Formula, Space group, System, Theory, Remark, Result
NiSi2, Fm-3m, "Cu substituting for Ni, 25% Cu", PBEsol, -, lattice constant a 5.450 Å; mean dopant–neighbour distance over the 8 closest atoms 2.391 Å; atomic volume change ΔΩ/Ω_0 3.284 %
ordered Sb₂Se₁.₅TeS₀.₅, Cm, -, r2SCAN+D4, doubtful: it includes the strain energy of another functional's geometry, excess enthalpy over a mechanical mixture of P1̄ Sb₄Se₃Te₃ and P1̄ Sb₄Se₃S₃ 10.24 meV per atom
InGaAlAs₃, Imm2, "neutral interstitial Li atom, 30-atom cell, from the pure elements", vdW-DF-cx, doubtful: it includes the strain energy of another functional's geometry, formation energy 0.15 eV
Co3Pd, Imm2, "(100) surface, 6.4 Å film", LDA, -, work function Φ 4.51 eV